Calculated properties

1. AcPbO2Br (I4mm): r²SCAN+rVV10 magnitude of the O quadrupole coupling constant 2.68 MHz, max. NQR freq. (O) 0.730 MHz, principal EFG component V_zz at the Br site -3.93 ×10²¹ V/m², η of the EFG at Br 0.00, magnitude of the Br quadrupole coupling constant 29.4 MHz, max. NQR freq. (Br) 14.7 MHz
2. Sn2Ti5As2 (Cmce): r²SCAN mean imaginary part of the interband dielectric function from 800 to 2500 nm 41